Computed values

ramsdellite-type titania, +2.4% biaxial strain parallel to (100)
functional: HSE06
computed band gap: 4.0 eV
expt.: unstrained TiO2 (anatase, I41/amd): band gap 3.3 eV

ordered Ge0.5SiSn0.5C [P3m1]
functional: PET-OMat-S (machine-learned potential)
bulk modulus: 108 GPa

Ag2ZnSnTe4 [I-4], +1.5% biaxial strain parallel to (001)
functional: r²SCAN
lowest optical phonon at the zone centre (negative if imaginary): 29.16 cm⁻¹

ordered Mg0.2Zn0.8Se0.2Te0.8 [R3m], under an applied pressure of 1 GPa
functional: GGA-PBEsol
remark: without LO-TO splitting
top optical phonon: 302 cm-1

Hg3ZnSeTe3 [Pmm2], +0.8% biaxial strain in the (001) plane
functional: GGA-PBEsol
energy relative to the unstrained cell: 0.554 meV/atom
mean in-plane stress, positive in tension: 0.344 GPa

TaSc2Ru3 [P4/mmm]
functional: r²SCAN
remark: without LO-TO splitting
top optical phonon: 320 cm-1

Cu3SnTe4 [I-42m]
functional: HSE06
density of states within about 0.2 eV of the Fermi level: 0.365 states/eV per atom

ordered Al0.75In0.25As [P-43m]
functional: BLYP
lowest optical phonon at the zone centre (negative if imaginary): 76.69 cm⁻¹
birefringence (extraordinary less ordinary index): 0.000

Ca3WO6 (tricalcium tungstate) [C2/m], uniaxial [100] strain of +1.5%
functional: HSE06+BSE
binding energy of the lowest direct exciton: 1.166 eV
energy of the lowest bright exciton: 4.003 eV
refractive index at 589 nm with excitons: 2.175

ordered Cd0.6Hg0.4S [R3m]
functional: PET-MAD-S 1.6 (machine-learned potential)
mean lattice thermal conductivity at 300 K: 1.273 W/(m K)
lattice thermal conductivity across the c axis at 300 K: 1.571 W/(m K)
lattice thermal conductivity along the c axis at 300 K: 0.678 W/(m K)
mean lattice thermal conductivity at 300 K with a single isotope of each element: 1.291 W/(m K)

ordered Zr0.5Ti0.5PtSi [P-4m2], -4.5% biaxial strain parallel to (001)
functional: LDA
energy relative to the unstrained cell: 53.11 meV/atom
mean in-plane stress, positive in tension: -10.88 GPa

LiMn3S4F2 [P-3m1], uniaxial strain ∥ [11-20]: +2%, transverse dimensions constant
functional: r2SCAN+rVV10
remark: without LO-TO splitting
top optical phonon: 375 cm-1

YPd6Zn [P4/mmm]
functional: MACE-MPA-0 (machine-learned potential)
elastic constant C44: 54.98 GPa
Poisson's ratio (Hill average): 0.362
longitudinal speed of sound in a polycrystal: 4.131 km/s
transverse speed of sound in a polycrystal: 1.921 km/s
elastic Debye temperature: 252.3 K

In6N5P [P31m]
functional: r2SCAN0
computed smallest direct gap: 1.437 eV

CaPb4Se2S3 [C2/m]
functional: HSE06
remark: doubtful: it includes the strain energy of another functional's geometry
energy of mixing from CaPb4S5 and CaPb4Se5 in the I4/m structure: 7.046 meV/atom

YCo2SiSb [I4mm]
functional: r²SCAN
density of states within about 0.2 eV of the Fermi level: 0.483 states/eV per atom
spin polarisation near the Fermi level: 3.31 %
largest spin moment on one atom: 0.838 μB